First-principles data

- monoclinic Li2Ag2SeS in Pm: PET-OMAD-S (machine-learned potential) LiAgS–LiAgSe mixing energy (Pmn21 endmembers as reference) 3.243 meV per atom